First-principles data

Within r2SCAN+rVV10, GaAsO$_4$ (P2$_1$/c, #14) is found to have a heat of formation of -1.71 eV per atom. Experiment gives GaAsO4 (P3121) a formation enthalpy of -240.6 kcal/mol, or -1.739 eV/atom (298 K).
Within r2SCAN+U, Ba$_4$La$_2$Fe$_3$GaO$_{12}$F$_2$ (Pmma, #51) is found to have a calculated energy gap of 2.16 eV.
LiSc7Al(NH)(NH2)3F20 (P1) was studied in r²SCAN, where its STH binding energy equals 1.66 eV and its position of the hole polaron level relative to the valence band edge equals 3.21 eV.
CdBeSiTe$_4$ (I$\bar{4}$, #82) was studied in r2SCAN+rVV10, where its bulk elastic modulus equals 35 GPa.
CsGaSe$_2$-mC64 was studied in r²SCAN, where its elastic shear modulus equals 13 GPa and its Young's modulus E equals 33 GPa.
Within HSE06, ZnBe$_3$Te$_4$ (Pmn2$_1$, #31) is found to have a calculated energy gap of 2.59 eV.
Ag$_{14}$Sb$_{12}$O$_{37}$ (P1, #1) was studied in r²SCAN, where its net magnetic moment μ equals 0.00 μB per atom.
Within r²SCAN, the (0001) corundum-type Mg$_4$Ta$_2$O$_9$ surface (P$\bar{3}$c1, #165) (atoms: as cut) is found to have an ionisation potential from a semi-local functional of 2.69 eV and an E$_{vac}$ − E$_{CBM}$ (semilocal DFT) of -2.16 eV.
Within r2SCAN+D4, LuTe$_3$ (P2$_1$/m, #11) is found to have a cell volume per atom of 33.5 A^3/atom.
the (0001) PbScIn$_5$Hf(BO$_3$)$_8$ surface (R3, #146) was studied in r²SCAN (remark: may be polar), where its surface energy γ equals 1.01 J/m^2.
FeSb2O4 (P42/mbc) (ion: Cu, by: interstitial, directions: 1) was studied in a search for hops corrected in HSE06 (with a learned potential, which alone relaxed some or all structures) (remark: here with no correction for the supercell's size), where its lowest barrier to long-range interstitial Cu migration with the HSE06 hybrid functional equals 0.25 eV.
Within r²SCAN, MoSeS (Pmma) is found to have a bulk elastic modulus of 38 GPa.
Within PBE0, Y5AlSi6O21 (P1) is found to have a heat of formation of -3.25 eV per atom.
Within HSE06, As2S3 (Ia-3) is found to have a calculated energy gap of 2.48 eV. When As2S3 (amorphous) is measured, the optical gap is 2.34 eV (optical absorption).
Within r²SCAN, Ti$_3$Co$_2$Au$_2$ (I4/mmm, #139) (nonmagnetic calculation) is found to have a cell volume per atom of 14.6 A^3/atom.
Within HSE06, pyrite-type GeO$_2$ is found to have a calculated energy gap of 3.19 eV. In experiments on GeO2 (rutile, P42/mnm), the band gap is 4.68 eV.
Within r²SCAN, Rh$_5$AsP$_2$ (I4/mmm, #139) is found to have a heat of formation of -0.72 eV per atom.
La$_2$Ce$_2$TiN$_5$ (Immm, #71) was studied in PBEsol, where its net magnetic moment μ equals 0.00 μB per atom.
The (110) surface of CaHg2In (Fm-3m) (slab: large) was studied in RPBE (remark: relaxed again to a volume 14% larger than its try's), where its RPBE ΔE$_{ads}$(*O) equals -0.54 eV.
Within HSE06, Mg$_2$VO$_3$ (Immm, #71) is found to have a maximum local magnetic moment of 2.18 μB, a μ_0M_s of 0.00 T and a lowest energy among non-FM spin configurations, referenced to FM of -180 meV per magnetic atom.
Within the study of a defect (r2SCAN, against HSE06's band edges, with one trapped carrier's self-interaction removed), an aluminum dopant on a beryllium site in Na$_3$Li$_3$BeS$_4$ (P6$_3$mc, #186) is found to have a formation energy of the defect with the Fermi level at mid-gap, under growth conditions that favour it of 0.12 eV.
Within r2SCAN with independent particles and G0W0's gap, MgZnAl4O8 (R-3m) (gap: G0W0, wavelength: 193, thickness: 500) is found to have a polarization anisotropy of the absorption onset of 0.15 eV, an absorption coefficient at 193 nm of 0.00 per μm, a photovoltaic efficiency limit for an absorber thickness of 500 nm of 0.0 %, a high-frequency dielectric constant ε$_∞$ in the independent-particle approximation of 2.73 and a ν$_d$ of 95.7.
Within HSE06, BC9N2 (Pm) is found to have a calculated energy gap of 0.00 eV.
Fe$_5$GeB$_2$ (I4/mcm, #140) was studied in r²SCAN, where its bulk elastic modulus equals 196 GPa.
Within r²SCAN, Pt$_6$ZnAl (P4/mmm, #123) is found to have a bulk elastic modulus of 242 GPa.
TlCu$_6$Pd$_{25}$S$_{14}$ (Cm, #8) was studied in r²SCAN, where its ΔE vs. competing phases equals 36 meV/atom, its cohesive energy equals 3.99 eV per atom and its N(E$_F$) equals 0.31 per eV per atom.
ordered MgTe$_{0.2}$Se$_{0.8}$ (R3m, #160) was studied in HSE06+D3, where its calculated min. direct gap equals 2.34 eV, its calculated E$_g$ (with SOC) equals 1.21 eV, its calculated density equals 4.60 g/cc and its ΔE vs. competing phases equals 23 meV/atom.
Within HSE06, SiTeSe (C2/m, #12) is found to have a calculated min. direct gap of 1.75 eV and a calculated E$_g$ (with SOC) of 1.52 eV.
Within r²SCAN, Ag$_5$Al$_6$O$_{12}$ (P$\bar{6}$2m, #189) is found to have a bulk elastic modulus of 156 GPa.
Within HSE06, Ca$_3$PbO (P6$_3$/mmc, #194) is found to have a calculated min. direct gap of 0.82 eV, a calculated E$_g$ (with SOC) of 0.52 eV, a calculated density of 4.81 g/cc and a ΔE vs. competing phases of 22 meV/atom.
BaYSc4Te8 (P2/m) was studied in r²SCAN, where its net magnetic moment μ equals 0.00 μB per atom.
K$_4$Si$_5$O$_{12}$ (I$\bar{4}$, #82) was studied in r²SCAN, where its bulk elastic modulus equals 17 GPa.